Calculated properties

When Sr2PtCuN [P4/mmm] is calculated with r2SCAN, the V/N is 20.5 Å3/atom.